BaAl4Ge2Si in No. 123 was studied in SG4, where its density of states within about 0.2 eV of the Fermi energy equals 0.382 states/eV per atom. Within r2SCAN+SOC, Pt2CuZn in No. 47 is found to have a density of states within about 0.2 eV of the Fermi energy of 0.353 states/eV per atom and an avg. Fermi velocity vF of 6.865 10⁵ m/s. Within HSE06, BaMgPt2Zn in No. 119 is found to have a density of states within about 0.2 eV of the Fermi energy of 0.271 states/eV per atom, a modulus of rigidity (Hill average) of 28.24 GPa, a VRH Young's modulus of 75.19 GPa, a C11 of 101.8 GPa, a C12 of 48.58 GPa and a C13 of 65.09 GPa. AgCuAl6 in No. 65 was studied in rSCAN, where its density of states within about 0.2 eV of the Fermi energy equals 0.285 states/eV per atom.